Simulation summary

Cu2Ni, (111)-oriented film, about 13 Å thick, with Pt for the outermost Cu by PBE -> N(E) within ~0.2 eV of EF 1.002 states/eV per atom, spin polarization near the Fermi level -54.76 %, highest spin magnetic moment among all atomic sites 0.690 Bohr magnetons
rock-salt SnSb (Fm-3m), neutral Sn vacancy, 32-atom cell by LDA -> N(E) within ~0.4 eV of EF 0.540 states/eV per atom
CdHgI4 (P-4m2), neutral Cd vacancy, 24-atom cell, from the pure elements by vdW-DF2 -> formation enthalpy 3.12 eV
IrAl3 (R-3m), (11-20) surface, 8.6 Å film by PBEsol -> N(E) within ~0.2 eV of EF 0.466 states/eV per atom
tetragonal MgO2Sn (100) (#129), 6.2 Å film by PBE+D3 -> electron affinity (EA) 3.72 eV
tetragonal HfO6Sr2Ti (#87) by MACE-MPA-0 (machine-learned potential) (remark: without LO-TO splitting) -> maximum zone-center phonon frequency (no LO-TO splitting) 795 cm-1
Fe5Rh2Pd3 (P4/mmm) by PET-OMat-S (machine-learned potential) -> ΔHf -0.04 eV atom⁻¹
Li2HfF6 (P-31m), (10-10) surface, 12.9 Å film by r²SCAN -> electron affinity (EA) 0.91 eV
W4Ge3Si5 (Amm2) by PBEsol -> N(E) within ~0.4 eV of EF 0.188 states/eV per atom
hexagonal HfZr (#187), neutral Zr vacancy defect (v_Zr), 36-atom cell by PBE -> N(E) within ~0.4 eV of EF 1.024 states/eV per atom
FeMo3 (Fm-3m) by SevenNet-0 (machine-learned potential) -> atomic volume 15.0 Å3/atom
monoclinic AlAsIn4P4 (#8), neutral As self-interstitial (As_i), 30-atom cell by HSE06 (remark: doubtful) -> cell spin magnetic moment 0.000 Bohr magnetons, highest spin magnetic moment among all atomic sites 0.000 Bohr magnetons
monoclinic HfPt2SSe5 (#8), 2D form, 1 layer by PET-OMat-S+D3(BJ) (machine-learned potential) -> cleavage energy Ecl 0.49 J/m^2
Sn2CGe (P-4m2), neutral Sn interstitial, 32-atom cell, from the pure elements by r²SCAN -> formation enthalpy 2.69 eV
α-quartz SiO2 (P3121), neutral Si vacancy, 27-atom cell, Si-rich by LDA (remark: doubtful: it includes the strain energy of another functional's geometry) -> formation enthalpy 17.03 eV
NbSb2 (C2/m), (010) surface, 3.6 Å film by r²SCAN -> WF 4.64 eV
TaNbN2 (P-6m2), (11-20) surface, 10.3 Å film by PBE -> density of states at the Fermi energy 0.258 states/eV per atom
rhombohedral BiSbSe3 (#160), 2D form, 3 layers by r2SCAN+rVV10 -> calculated direct band gap 0.396 eV
gallium monophosphide (GaP), (110) facet, 9.6 Å film by PBEsol -> calculated electronic band gap 0.85 eV [expt.: GaP (F-43m): band gap 2.25 eV (p-type)]
GePbSe4Sn2, 2D form by LDA (remark: doubtful) -> ΔHf -0.28 eV atom⁻¹
trigonal Y2CH2 (11-20) (#164), 3.6 Å film by revPBE -> calculated electronic band gap 0.94 eV
monoclinic Al6AsP2Sb3 (#8) by PBEsol -> electron effective mass 0.13 m₀
zinc-blende GeSi (#216), neutral Si vacancy defect (v_Si), 54-atom cell, Ge-rich by r2SCAN+rVV10 (remark: doubtful) -> formation enthalpy 2.58 eV
rhombohedral CSi3 (#160), substitutional In on the Si site (In_Si) (next to 3 C), 1 in 21 by PBE+D3 -> N(E) within ~0.4 eV of EF 0.142 states/eV per atom